DFT results

## O dangling bond (backed by one Si) near the interface of SiO2 on Si0.75Ge0.25(001) strained to Si, depth in a-SiO2 = 5.4 Å, relative to interface 1
DFT-HSE06 results
remark: one site in one model; one charge is only metastable; a charge may be bound only by the small cell; has a partly filled orbital; this method missed its lab check
vertical CTL from q = 0 to q = -1 with respect to the Si0.75Ge0.25 VBM: -0.15 eV
E_relax after vertical transition (0 → -1): 0.26 eV
ΔQ between the relaxed geometries of charge states 0 and -1: 1.0 amu^½ Å

## low-density non-crystalline InGaZnO4 (mass density 5.53 g/cm³), random atom, defect-free
r²SCAN ΔSCF results
remark: not checked against measurements; a learned potential made the glass
mean O 1s core-level binding-energy shift over the 10 sites bonded to 1 In, 1 Ga and 1 Zn (relative to the O mean in the defect-free film): -0.13 eV
mean O 1s core-level binding-energy shift over the 4 sites bonded to 1 In, 1 Ga and 2 Zn (relative to the O mean in the defect-free film): 0.28 eV
Zn 2p XPS binding-energy shift from the element's mean in the defect-free film (16-site average): 0.00 eV
Zn 2p chemical shift with respect to the average Zn 2p binding energy in the defect-free film, lowest of 16 sites: -0.38 eV
maximum ΔEB(Zn 2p) over 16 sites, referenced to the mean for Zn in the defect-free film: 0.35 eV
1σ spread of the Zn 2p core-level binding-energy shift over 16 sites: 0.21 eV

## In9Ni4Y11 [Cmmm], after r2SCAN structural relaxation, unit cell with c < a < b
r²SCAN + SOC results
Fermi velocity averaged over the Fermi surface: 3.82 ×10⁵ m/s

## SiCl4 on AlN(0001) where each top Al atom carries either NH2 (three in four) or NH3 (one in four), molecular adsorption, coverage 1.00 nm⁻²
HSE06-D3//r²SCAN+rVV10 results
remark: not checked against measurements; the slab has an unscreened polarization field; at best metastable, as a reacted form is lower in r2SCAN+rVV10
adsorption energy E_ads (negative = exothermic): -0.47 eV

## reaction Cu(iPr-amd)* + O* → Cu(CH3CH(CH3)NC(CH3)NC(CH3)CH3)* + OH* on Cu(111), iPr-amd: N,N'-diisopropylacetamidinate
rev-vdW-DF2 results
remark: this method missed its lab check
activation barrier with respect to the separately adsorbed reactants: 0.70 eV

## bare Co(0001), reaction AcOH → C2H3O2* + H* (by C-H scission; AcOH = acetic acid), 0.84 nm² cell, gas at 10 Pa
transition-state theory on r²SCAN+rVV10 results
remark: this method missed its lab check on sticking probabilities; assumes that the H is carried off; with estimated vibrations
base-10 logarithm of the per-site net rate in s⁻¹ at 150 °C, assuming no competing reactions: 1.6
base-10 logarithm of the per-site net rate in s⁻¹ at 250 °C, assuming no competing reactions: 1.4
base-10 logarithm of the per-site net rate in s⁻¹ at 350 °C, assuming no competing reactions: 1.2
base-10 logarithm of the per-site net rate in s⁻¹ at 450 °C, assuming no competing reactions: 1.1

## oxygen vacancy near the SiO2/Si(001) interface, 0.0 Å into the Si from interface 1, total charge 0, reaction: Si-Si + H2O → Si-OH + H-Si
HISS results
remark: one path at one site in one model; the bonds that change differ from those named; may include a change elsewhere in the stack; not checked against measurements
formation energy of the initial state from the neutral site and gas-phase H2O: 0.06 eV
transition-state energy relative to the isolated neutral site and gas-phase H2O: 2.29 eV
energy of the reaction-path end point relative to the neutral site and H2O at infinite separation: -0.19 eV

## the aqueous cleavage of the Si-C bond of SiF3-CH2CH2SiH3 (a cluster model of SiC or SiCO) by water, 3 further explicit waters, in pure water, associative path
B3LYP-D4/C-PCM results
remark: this method missed its lab check
Gibbs free energy rise ΔG (25 °C, between the two barrier-defining points of ωB97M-V): 154.2 kJ mol⁻¹

## 4H-SiC(0001):OH (all top Si atoms singly terminated), surface O atom (bonded to H and Si, and to O of the adsorbate; donating an H bond to O; level with the adsorbate-free surface's top heavy atom) beside adsorbed atomic O, adsorption density 1.02 nm⁻²
r²SCAN+rVV10 results
remark: an idealized termination; at best metastable, as a reacted form is lower
length of the O–H bond: 0.99 angstrom
length of the O–Si bond: 1.76 angstrom
O–O bond distance to the adsorbed species: 1.47 angstrom
H-bond distance between its own H and the accepting O atom: 1.82 angstrom

## rutile tin dioxide, complex of an oxygen vacancy and fluorine incorporated on the oxygen sublattice, charge +1, atom: Sn with 4 O at 2.04 to 2.11 Å and 1 F at 2.27 Å, 1.9 Å from the defect
DFT-r2SCAN results
QTAIM atomic charge of Sn in the ground state: 2.01 e
Bader charge difference Δq of Sn (defective minus pristine crystal): -0.57 e

## Al(CH3)Cl adsorbed on Ni(111)
rev-vdW-DF2 results
remark: this method missed its lab check; some starts fell apart, so it may be short-lived
reaction energy to form it from solid aluminum and gaseous CH4, HCl and H2: -2.12 eV

## ferroelectric o-phase (Pca21) Hf0.5Zr0.5O2 (001) layer between two grounded W (110) contacts, 8-cation-layer ordered-alloy film, bcc-W electrodes strained to the film lattice, monodomain, sharp interfaces, P relative to cubic fluorite, top interface with 1/2 extra N per terminal cation
r²SCAN+rVV10 results
remark: not checked against measurements
ΦBn(P↑) − ΦBn(P↓), averaged over both interfaces: -0.13 eV
up-polarity energy with respect to down polarity: -0.01 J m⁻²
top-electrode voltage that equalises the energies of the two polarisation states (to first order): 0.01 V

## titanium disilicide (TiSi2) [Fddd], phosphorus interstitial, P pushes one Si aside and takes its lattice position, PH3/H2 atmosphere at 1 bar of each gas, barring compound formation
r²SCAN+rVV10 on rescaled r²SCAN geometries results
remark: not checked against measurements; a lower, broken-up form of the interstitial isn't counted
common logarithm of the equilibrium P-to-host atom ratio in solid solution at 100 °C: -25.7
common logarithm of the equilibrium P-to-host atom ratio in solid solution at 400 °C: -13.6
common logarithm of the equilibrium P-to-host atom ratio in solid solution at 800 °C: -7.8

## θ-aluminum oxide, interstitial hydrogen (H_i) diffusion, path: the lowest for long-range travel along one line, charge -1
DFT-HSE06 results
remark: not checked against measurements
activation barrier for hopping: 1.29 eV
migration volume (positive if pressure raises the barrier): 0.4 Å³
strain derivative of the migration barrier for biaxial strain in the (001) plane (tensile positive): -24 meV/%
strain derivative of the migration barrier for uniaxial stress along [100] (tensile strain positive): 99 meV/%

## non-crystalline In-Zn oxide of metal composition In:Zn = 1:5, O atom (bonded to 4 Zn; 3.07 Å from the defect) at an O vacancy holding two H (charge 0; as two H on metals; the missing O was bonded to 1 In and 3 Zn; nearest metals Zn at 2.0 Å, Zn at 2.1 Å, In at 2.4 Å, Zn at 2.6 Å and Zn at 2.6 Å)
HSE06 on r²SCAN geometries results
remark: such values missed their lab check; a learned potential made the glass
C_Q(¹⁷O): 3.59 MHz

## polar orthorhombic ZrO2 with both Ge substitution (3.12% of cation sites) and uncompensated O-site vacancies (3.12% of O sites), zero external stress, single Zr31GeO62 SQS cell, concerted ferroelectric switching by O migration across the cation layers via Pbcm
HSE06 on r²SCAN+rVV10 geometries results
calculated band gap (at the transition state): 2.9 eV